DFT results

| Formula | Symmetry | Theory | Average Ta-site bond length (11 nearest neighbors) [angstrom] |
|---|---|---|---|
| Al8Ta2W | C2/m | DFT-r2SCAN | 2.797 |